Calculated properties

HSE06 ΔSCF on r²SCAN geometries gives an O atom (neighbours Ga at 1.89 Å (which has 4 O), Zn at 1.98 Å (4 O), Zn at 2.07 Å (4 O), In at 2.24 Å (5 O); 3.23 Å from the defect) at an O vacancy (charge +2; the missing O was bonded to 1 In, 1 Ga and 1 Zn; nearest metals Zn at 2.0 Å, Ga at 2.3 Å, In at 2.5 Å, Ga at 3.1 Å and Ga at 3.3 Å) in InGaZnO₄ (amorphous) (remark: not checked against measurements; a learned potential made the glass; without the cell's charged background, about 0.2 eV higher per unit of positive charge) a XPS chemical shift ΔE_b of the O 1s level relative to its mean in the defect-free film of 0.81 eV.

HSE06 ΔSCF on r²SCAN+rVV10 geometries predicts that an O atom (in C6H18N3O3Sn; bonded to H and O; donating an H bond to O) of the adsorbed product of the step O-Sn(NMe2)3* + O3 → O-Sn(NMe2)2(NMeCH2-OOOH)* (earlier: Sn(NMe2)4 binds at O-H and loses NMe2 as HNMe2) on hydroxylated α-cristobalite SiO₂(101) (single silanols, 4.9 OH/nm²) (coverage 0.61 × 10¹⁴ cm⁻²) (remark: not checked against measurements; the product may have lower forms; less sure, as electrons probably drifted into a level that the hole pulls down) has an O 1s core-level shift with respect to O bound to another O in gaseous O₃ of -2.25 eV.

HSE06 ΔSCF predicts that an O atom (bonded to 2 Si at 1.58 to 1.60 Å with an angle of 164°; 5.9 Å into the amorphous SiO2 from the interface) in a stack of amorphous HfO₂ on an amorphous SiO₂ substrate (structural model 2) (remark: atoms' shifts narrowly missed their lab check; one small model of the interface; includes this model's interface dipole) has an oxygen 1s binding energy minus its average over the interior of the amorphous HfO₂ layer of 1.89 eV.

PBEsol ΔSCF on r²SCAN geometries gives Al on Hf's site next to Al on Hf's site in monoclinic HfO2 in P21/c (charge -2, atom: O with 1 Al at 1.92 Å and 2 Hf at 2.11 to 2.15 Å, 1.9 Å from the defect) (remark: such values missed their lab check) a ΔE_B(O 1s) relative to the same site in the perfect lattice of -0.98 eV and an O 1s core-level binding energy shift relative to the average over O sites in the perfect crystal of -0.74 eV.